DFT results

r2SCAN+U predicts that monoclinic Mn2BF7 (space group #5) has a crystal density of 3.29 g cm⁻³.
GGA-PBE gives orthorhombic nickel palladium sulfide NiPdS2 (space group #47) a crystal density of 5.41 g cm⁻³, a signed distance to the hull of all other phases (positive above) of 9 meV atom⁻¹, a cohesive energy of 4.02 eV/atom and an electronic density of states at the Fermi level N(E_F) of 0.20 per eV per atom.
r²SCAN gives G-phase Ni16Cr6Si7 a crystal density of 7.16 g cm⁻³, a signed distance to the hull of all other phases (positive above) of -31 meV atom⁻¹, a cohesive energy of 4.84 eV/atom and an electronic density of states at the Fermi level N(E_F) of 0.57 per eV per atom.
GGA-PBE predicts that tetragonal intermetallic Hf2Ir2Zn (space group #127) has a crystal density of 14.57 g cm⁻³, a signed distance to the hull of all other phases (positive above) of 126 meV atom⁻¹, a cohesive energy of 6.36 eV/atom and an electronic density of states at the Fermi level N(E_F) of 0.71 per eV per atom.
r²SCAN predicts that trigonal calcium magnesium antimonide CaMg2Sb2 (space group #164) has a crystal density of 3.87 g cm⁻³, a signed distance to the hull of all other phases (positive above) of -98 meV atom⁻¹ and a cohesive energy of 3.01 eV/atom. When it is measured, the density is 3.95 g/cm³ (Al2CaSi2 type, direct density measurement).
r2SCAN+U predicts that Y2MnFeO6 (space group P21/c) has a crystal density of 5.65 g cm⁻³ and a signed distance to the hull of all other phases (positive above) of 17 meV atom⁻¹.
r²SCAN gives tetragonal barium manganese iron germanide Ba2Mn3FeGe4 (space group #134) a crystal density of 5.93 g cm⁻³, a signed distance to the hull of all other phases (positive above) of 50 meV atom⁻¹, a cohesive energy of 3.81 eV/atom and an electronic density of states at the Fermi level N(E_F) of 0.30 per eV per atom.
r²SCAN predicts that orthorhombic intermetallic La2Au2ZnSn (space group #26) has a crystal density of 9.59 g cm⁻³, a signed distance to the hull of all other phases (positive above) of 13 meV atom⁻¹, a cohesive energy of 4.07 eV/atom and an electronic density of states at the Fermi level N(E_F) of 0.40 per eV per atom.